DFT results

We ran PBEsol on Al2NP (Cm, #8) (uniaxial strain ε = -2% along [100]) and found that its average volume per atom is 14.5 A^3/atom.

We ran r2SCAN+D3(BJ)-ATM on RhClIBr (C2, #5) and found that its average volume per atom is 27.8 A^3/atom.

We ran PBEsol on InAlGaAs2Sb (Cm, #8) and found that its average volume per atom is 26.6 A^3/atom.

When Mg3Te2S (Cc, #9) is calculated with PBEsol, the average volume per atom is 29.3 A^3/atom.

We ran AM05 on BeMgCd2Se4 (P-42m, #111) and found that its average volume per atom is 24.7 A^3/atom.

When HfRuI2Br4 (C2/m) is calculated with LDA, the average volume per atom is 28.8 A^3/atom.

When YPtAu2 (P4/mmm, #123) is calculated with HSE06, the average volume per atom is 19.1 A^3/atom.

We ran HSE06 on Pb4CdSTe4 (R-3m, #166) (uniaxial strain ε = +2% along [1-100]) and found that its average volume per atom is 31.7 A^3/atom.

When zinc oxide (P63mc, #186) (-1% (11-20) biaxial strain) is calculated with r2SCAN+D4, the average volume per atom is 11.6 A^3/atom.

We ran PBEsol on V4Ge3Sn (R3m, #160) and found that its average volume per atom is 17.8 A^3/atom.

When LaCu3B (Pm-3m, #221) is calculated with PET-OMAD-S (machine-learned potential), the average volume per atom is 15.0 A^3/atom.

We ran mBEEF on Ru3Pt2Ni (P4/mmm, #123) and found that its average volume per atom is 13.2 A^3/atom.